DFT results

| formula | symmetry | method | remark | formation energy [eV per atom] |
|---|---|---|---|---|
| BaAg2SiTe2SSe | Cm, monoclinic | r2SCAN | - | -0.80 |
| LiBrF6 | R-3m | PET-MAD-S 1.6 (machine-learned potential) | - | -1.45 |
| TaCo3Zn2 | P4/mmm | PET-OMat-S (machine-learned potential) | - | -0.12 |
| Mo2RhPt | Pmmm | PET-OMAD-S (machine-learned potential) | - | -0.27 |
| Mg2YFe2 | I4/mmm, tetragonal | r2SCAN+rVV10 | - | 0.24 |
| ordered Mg0.5Cd0.5F2 | I41md, tetragonal | r2SCAN | - | -3.11 |
| RbCsIn2Se4 | P-6m2, hexagonal | vdW-DF3-opt2 | doubtful: it includes the strain energy of another functional's geometry | -0.85 |
| TlAsF4 | C2 | WC | - | -2.00 |
| TlSeS | P21/c, monoclinic | LDA | - | -0.07 |
| PdAgZnIn | F-43m, cubic | HSE06 | - | -0.37 |
| NaCaScF6 | P3, trigonal | r2SCAN | - | -3.96 |
| β-TaNO | P21/c, monoclinic | optB86b-vdW | - | -2.15 |
| BaMg4Sn2Si | P4/mmm, tetragonal | SCAN+rVV10 | - | -0.41 |
| Zr2CoGe | P21/m, monoclinic | PBEsol | - | -0.66 |
| HfTiNi6 | Cmmm | HSE06 | - | -0.36 |
| Ga2Si2O7 | C2/m, monoclinic | PBEsol+D3(BJ) | doubtful: it includes the strain energy of another functional's geometry | -2.44 |